| crystal | symmetry | system | functional | remark | ΔE_sub [eV] |
|---|---|---|---|---|---|
| fluorite PaO2 | - | Zr_{Pa}, 1 in 8 | r2SCAN | - | 1.04 |
| γ-Mg2SiO4 | - | Te_{Mg}, 1 in 8 | HSE06 | - | 8.30 |
| CaOF | C2/m, #12 | Cl_{O}, 1 in 8 | HSE06 | - | 1.70 |
| Cr2Hf2C3 | P-1, #2 | Mo_{Cr}, 1 in 10 | MACE-MPA-0 (machine-learned potential) | - | 0.28 |
| V3GaC2 | P63/mmc | Sn substituting for Ga, 1 in 8 | OFR2 | doubtful: it includes the strain energy of another functional's geometry | 0.78 |
| BaH2Cu3V2O10 | C2/m, #12 | P_{O} (site 1 of 4), 1 in 20 | GAM | not the ground state; doubtful: it includes the strain energy of another functional's geometry | 2.73 |
| Ga5Al3P5As3 | P1, #1 | Si_{Al} (next to 1 As, 1 Ga and 2 P), 1 in 6 | r²SCAN+SOC | doubtful: it includes the strain energy of another functional's geometry | 1.38 |
| NaMgSb | P4/nmm, #129 | Ag_{Mg}, 1 in 16 | PET-MAD-S 1.6 (machine-learned potential) | - | 1.06 |
| Ti2Ru | P4/mmm, #123 | Ag_{Ru}, 1 in 8 | r2SCAN | - | 2.32 |
| GeSi4O10 | Cm, #8 | S_{O} (site 3 of 7), 1 in 20 | LDA | doubtful: it includes the strain energy of another functional's geometry | 3.80 |
| Ti4Zn | I4/mmm | Ta substituting for Ti (next to 12 Ti), 1 in 20 | r2SCAN | - | 0.10 |
| Cd2ZnSSe2 | Pm, #6 | I_{Se} (site 3 of 4), 1 in 8 | r2SCAN | - | 1.49 |
| scheelite-type YVO4 | I4_1/a, #88 | Pb_{Y}, 1 in 8 | AM05 | doubtful: it includes the strain energy of another functional's geometry | 7.72 |
| CuAu-type NiPt | - | Zn_{Pt}, 1 in 16 | MACE-MPA-0 (machine-learned potential) | - | -0.58 |
| Sn2Ge9Si5 | Cm, #8 | Ga_{Ge} (site 2 of 9), 1 in 27 | PBEsol | - | 0.03 |
| In6PAsSb4 | P1, #1 | Sn_{Sb} (site 3 of 4), 1 in 8 | LDA | doubtful: it includes the strain energy of another functional's geometry | 0.63 |
| Hf2Ti3Rh | R-3m, #166 | Ru_{Rh}, 1 in 4 | SevenNet-l3i5 (machine-learned potential) | - | 0.28 |
| YSc4In3N8 | P2/m, #10 | Lu_{Sc} (site 2 of 2), 1 in 12 | SevenNet-l3i5 (machine-learned potential) | - | -0.07 |
| Cr3Se4 | P-1, #2 | Ti_{Cr} (site 1 of 2), 1 in 12 | PBEsol | - | -1.55 |
| Sr2IrAuC | P4/mmm, #123 | P_{C}, 1 in 6 | r2SCAN | - | -1.01 |
| ZrS | I4_1md, #109 | Mo_{Zr}, 1 in 18 | HSE06 | - | 3.76 |
| GeAs2Te4 | R-3m, #166 | Ir_{Ge}, 1 in 4 | r2SCAN | doubtful: it includes the strain energy of another functional's geometry | 0.10 |
| SrYCuSe3 | Cmcm, #63 | Mn_{Cu}, 1 in 6 | PBEsol | - | 0.94 |
| A15 Nb3Al | Pm-3n, #223 | Re_{Nb}, 1 in 24 | AM05 | doubtful: it includes the strain energy of another functional's geometry | -0.20 |